DFT results

HSE06 predicts that V_C near the interface of SiO2 on the 4H polytype of SiC, (1-100) face (site coordinated to 4 Si in the 4H-SiC layer, at a distance of 1.2 Å from interface 2) (remark: one site in one model; a metastable level; this method missed its lab check) has a vertical 0-to--1 level measured from the valence band maximum of 4H-SiC of 3.53 eV, an energy gained by relaxing the defect in charge state -1 from the geometry of charge state 0 of 0.58 eV, a vertical -1-to-0 level measured from the valence band maximum of 4H-SiC of 2.17 eV, an energy gained by relaxing the defect in charge state 0 from the geometry of charge state -1 of 0.78 eV and a mass-weighted displacement ΔQ between charge states 0 and -1 of 2.6 amu^½ Å.